Calculated properties

Crystal & Space group & Case & Method & Remark & Result & measured \\
\hline
tetragonal ordered TaVGe0.5Si0.5 & P4mm & Al dopant on a Ge site, 1 in every 4 substituted & HISS & - & average DOS within approximately ±0.4 eV of the Fermi level 0.308 states/eV per atom & - \\
tetragonal Ca2Rh3CuSb4 & P-4m2 & neutral H interstitial, 30-atom cell, μ_i = μ_i(pure element) & HSE06 & doubtful: it includes the strain energy of another functional's geometry & formation enthalpy 0.25 eV & - \\
SrIn5 & F-43m & neutral Sr-on-In antisite (6-fold site), 24-atom cell, In-rich & HSE06 & doubtful: it includes the strain energy of another functional's geometry & formation enthalpy 1.04 eV & - \\
tetragonal PtPd12Sn3 & P4/mmm & Ni dopant on a Pd site (site 2 of 5), 1 in every 24 substituted & HSE06 & - & calculated ε(lowest unoccupied) − ε(highest occupied) 0.000 eV & - \\
Mg5Pd4Ni & P4/mmm & - & r2SCAN+rVV10 & - & average DOS within approximately ±0.4 eV of the Fermi level 0.334 states/eV per atom & - \\
cubic Ti6ZnGa & Pm-3 & - & r2SCAN & - & average DOS within approximately ±0.4 eV of the Fermi level 1.070 states/eV per atom & - \\
rhombohedral InSe & - & Al dopant on an In site (site 2 of 2), doped with 12.5% aluminum & HSE06+D3 & - & calculated largest eigenvalue gap in the neighborhood of the Fermi level 1.390 eV; calculated ε(lowest unoccupied) − ε(highest occupied) 1.390 eV & undoped InSe (γ, R3m): band gap 1.29 eV \\
trigonal Co2AlSi2 & P-3m1 & Li dopant on a Co site, 1 in every 12 substituted & HSE06 & - & ΔE_sub 0.89 eV & - \\